Computed values

Crystal, Symmetry, Case, Functional, Remark, Result
Ba4Si3O10, "I4/mmm, No. 139", -, DFT-PBEsol, without LO-TO splitting, highest zone-center phonon 707 cm-1
LaZnAl, "Imm2, No. 44", -, SevenNet-0 (machine-learned potential), without LO-TO splitting, highest zone-center phonon 223 cm-1
Ca3La2, "R-3m, No. 166", -, WC, -, density of states within about 0.2 eV of the Fermi level 1.433 states/eV per atom
In2Al, "C2/m, No. 12", -, DFT-PBEsol, -, lowest optical phonon at the zone centre (negative if imaginary) 42.93 cm⁻¹
CoAuIn3, "P3m1, No. 156", -, MS2, -, density of states within about 0.2 eV of the Fermi level 0.332 states/eV per atom
AlInO2, "I4mm, No. 107", -, DFT-r2SCAN, doubtful, hole mass (harmonic mean over directions) 0.803 m_e
ZrAs2O6F2, "P-3m1, No. 164", fixed ZrP2O6F2 cell, HSE06+D3, -, computed smallest direct gap 6.233 eV
La2GaSn, "Amm2, No. 38", fixed Sr2GaSn cell, DFT-HSE06, -, computed band gap 0.00 eV